Q: What does vdW-DF2 give for GeBi3InTe7 in #156 (remark: doubtful: it includes the strain energy of another functional's geometry)?
A: The heat of formation is -0.16 eV/atom.

Task: estimate the PET-OMAD-S (machine-learned potential) result for PtNiSi2 in #31 (-1.2% (010) biaxial strain).
Answer: volume per atom 13.3 Å^3/atom

Task: estimate the PBEsol0 result for Ga3AsSb2 in #119 (uniaxial [001] strain of +2.4%, laterally clamped).
Answer: theoretical direct band gap 1.109 eV

Q: What does PBEsol give for Cu2PdH2 in #139 (in the unit cell of Li2PdH2)?
A: The N(E) within ~0.2 eV of EF is 0.237 states/eV per atom, the unscreened plasma energy averaged over polarisation directions is 4.673 eV, the ab-plane unscreened plasma frequency is 5.123 eV, the bare c-axis plasma frequency ωp,c is 3.608 eV, the orientation-averaged ρλ product is 14.37 10⁻¹⁶ Ω m² and the product of resistivity and electron mean free path in the ab plane is 11.27 10⁻¹⁶ Ω m².

Task: estimate the PBE result for Sc2O2Se in #139.
Answer: directional harmonic mean hole mass ⟨1/mh*⟩⁻¹ 0.501 mₑ

Q: What does r²SCAN give for PtNiGeSi in #6 (-1% (010) biaxial strain)?
A: The N(E) within ~0.2 eV of EF is 0.333 states/eV per atom.

Task: estimate the PET-OMat-S (machine-learned potential) result for Mn3GaN in #221.
Answer: speed of sound (longitudinal, polycrystalline) 5.688 km s⁻¹, vt (polycrystal) 3.055 km s⁻¹ and elastic Debye temperature θD 459.7 K

Q: What does LDA give for Ti2RhAl3 in Pmm2 (remark: doubtful: it includes the strain energy of another functional's geometry)?
A: The heat of formation is -0.55 eV/atom.